DFT results

SnSb2O6 (R3), ordering with R3 symmetry, 80% of pairs unlike | SevenNet-0 (machine-learned potential) | energy relative to the R3 ordering with 50% unlike pairs: -0.249 meV atom⁻¹